DFT results

- zinc-blende MgO, at the lattice parameters of ZnO: GGA-PBEsol bulk elastic modulus 126 GPa [experimental value: unstrained MgO (Fm-3m): bulk modulus 162.8 GPa (298 K, isothermal)]
- CuO2Sn (space group P4mm): rVV10 bulk elastic modulus 40 GPa